1. N5 Ta4 [I4/m, no. 87], Re_i: RPBE on r2SCAN geometries (remark: not checked against measurements) heat of solution of Re from bulk rhenium 3.89 eV
2. platinum dialuminide (PtAl2) [Fm-3m, no. 225], Rh_Pt: PBEsol on r2SCAN geometries (remark: not checked against measurements) heat of solution of rhodium (references: bulk Rh and bulk Pt) 0.73 eV
3. NbN [P-6m2], Ag on N's site, rich limits set by the pure elements or spontaneous vacancies, ignoring other compounds: optB86b-vdW on r2SCAN geometries (remark: not checked against measurements) heat of solution of bulk silver at the Nb-rich limit 8.72 eV, heat of solution of bulk silver at the N-rich limit 11.39 eV
4. one extra Y atom in carbon-doped silicon oxide (SiCOH) with a 1:3 methyl-to-Si ratio, q = +2 e, Fermi level in mid-gap, arithmetic mean over the global-minimum sites of the cells: r2SCAN+rVV10 on r2SCAN geometries (remark: not checked against measurements; the glass is a bond-switching model) insertion energy relative to bulk Y 0.23 eV, insertion energy relative to an isolated Y atom -4.11 eV